Computed values

Pd2CrSe2 (Ibam)
functional: HSE06 hybrid DFT
calculated band-gap energy: 0.00 eV

ZrTi2In5 (I4/mmm)
functional: r2SCAN meta-GGA
calculated band-gap energy: 0.00 eV